monoclinic Ge$_3$SiO$_8$ (C2), +3% [100] uniaxial strain, lateral dimensions fixed | PBE | mean nearest-neighbour distance: 1.709 Å | d$_{min}$(O–first shell): 1.635 Å | distance from oxygen to the furthest atom in its first coordination sphere: 1.770 Å
monoclinic CdZnW$_2$O$_8$ (P2), +3% [010] uniaxial strain, lateral dimensions fixed | LDA | mean nearest-neighbour distance: 1.891 Å | d$_{min}$(Zn–first shell): 2.031 Å | distance from zinc to the furthest atom in its first coordination sphere: 2.353 Å
rhombohedral AuSbSe$_2$ (R3m), in the AuSbTe$_2$ lattice | PBEsol | mean nearest-neighbour distance: 2.684 Å | mean first-shell distance at the Se site: 3.069 Å
tetragonal Ga$_4$NPAs$_2$ (I-4), +2% (001) biaxial strain, out-of-plane dimension fixed | PBEsol | mean nearest-neighbour distance: 2.180 Å | d$_{min}$(P–first shell): 2.372 Å | distance from phosphorus to the furthest atom in its first coordination sphere: 2.372 Å
orthorhombic W$_3$MoS$_8$ (Imm2), strained +2.25% in shear between [100] and [010] | PBE+D3(BJ) | mean nearest-neighbour distance: 2.403 Å | d$_{min}$(Mo–first shell): 2.400 Å | distance from molybdenum to the furthest atom in its first coordination sphere: 2.406 Å
orthorhombic KLaZr$_2$O$_6$ (Pmm2), in the KLaTi$_2$O$_6$ lattice | PBE | mean nearest-neighbour distance: 2.105 Å | average Zr-site bond length (6 nearest neighbors): 1.999 Å
rhombohedral ZrTaSi$_2$ (R-3m), in the TiTaSi$_2$ lattice | PBE | mean nearest-neighbour distance: 2.540 Å | average Zr-site bond length (6 nearest neighbors): 2.599 Å
MoSeTe, sheet | PBEsol | mean nearest-neighbour distance: 2.592 Å | thickness excluding van der Waals radii: 3.598 Å | unit cell dimension a: 3.315 Å | average Mo-site bond length (6 nearest neighbors): 2.629 Å